First-principles data

crystal & space group & system & theory & remark & result \\
\hline
isolated slab with 6 metal-atom layers built from bulk P21/c Hf0.5Zr0.5O2 in the (010) orientation & - & Hf/Zr in alternate layers, double-sided adsorption, 2 NH3 per side, cell area 27 Å² & PBEsol on r2SCAN+rVV10 geometries & not checked against measurements; sensitive to the arrangement of H & absolute electrostatic potential energy difference between the vacuum regions on either side of the slab 0.06 eV \\
a 4-atom Rh cluster on Cu(100) & - & lowest form found, unreacted with the surface & DFT-PBEsol & the same calculation in r2SCAN+rVV10 missed its lab check; a larger cell may hold a lower, longer shape & Eb/n relative to isolated adatoms (positive = attractive) 0.67 eV; E_(N−1) + E1 − EN (adsorbed clusters and isolated adatom) 1.14 eV; energy per atom relative to the bulk metal 1.14 eV; cluster binding energy per atom with respect to atoms in vacuum (> 0 if bound) 5.54 eV; splitting energy into 2-atom + 2-atom adsorbed clusters 1.35 eV \\
In-Zn-O in the amorphous phase (In:Zn at. ratio 1:2) & - & Zn atom (bonded to 3 O and 1 H; to 3 O without the defect; 1.82 Å from the defect) at interstitial H (charge -1; as H on metal; nearest metals Zn at 1.7 Å, Zn at 1.8 Å, In at 2.1 Å, Zn at 3.1 Å and Zn at 3.7 Å) & DFT-r2SCAN & not checked against measurements; a learned potential made the glass; usually not the lowest form at this charge; without the cell's charged background, about 0.2 eV higher per unit of positive charge; with the core hole its sign may differ & Zn 1s binding energy shift without final-state effects, relative to the Zn average in the defect-free film 0.39 eV; ΔEB(Zn 1s, initial state) with respect to the same site in the defect-free cell -0.37 eV \\
Ni on S's site in free-standing monolayer 2H-MoS2 & - & - & r2SCAN+rVV10 & not checked against measurements & formation energy when neutral (from fcc Ni and α-S) 3.62 eV \\
gas-phase reaction CH3CH2NHCH3 → CH3NH2 + C2H4 & - & - & r2SCAN+rVV10//PBE0-D3(BJ) & not checked against measurements & molar enthalpy of reaction at 298 K 88.8 kJ mol⁻¹ \\
reaction Nb(OH)(g) → Nb(g) + OH(g) & - & - & PBE0-D3(BJ)//ωB97X-D3(BJ) & not checked against measurements & bond dissociation energy (BDE) at 0 K 4.58 eV \\
Mo5Si3 & I4/mcm & (100) surface, outer planes as cut: Mo2Si2/Mo2/Si2/Mo2 at depths of 0.0/0.7/1.6/2.2 Å, axes: 9.7 × 9.7 × 4.9 Å & optB88-vdW//rev-vdW-DF2 & not checked against measurements & work function 5.0 eV \\
Si–O scission (cluster: Si(CH3)(OH)2-OSiH3, model for: low-k OSG, etchant: NH3, solvent: water) & - & 3 additional explicit water molecules, 1 M etchant, associative mechanism & r2SCAN-D4/SMD//B3LYP-D4 & this method missed its lab check & Gibbs free energy of association of the separated reactants into the reactant complex at 25 °C 15.6 kJ mol⁻¹; free energy of the Si–N bond-forming transition state TS1 relative to the isolated reactants at 25 °C 57.3 kJ mol⁻¹; ΔGIM relative to the sum of the isolated reactants (adduct intermediate, T = 25 °C) 54.3 kJ mol⁻¹; Gibbs energy of the Si–O cleavage transition state (TS2) at 25 °C measured from the reactants at infinite separation 100.4 kJ mol⁻¹; Gibbs energy ΔG of the post-reactive complex relative to the reactants at infinite separation (25 °C) 66.9 kJ mol⁻¹ \\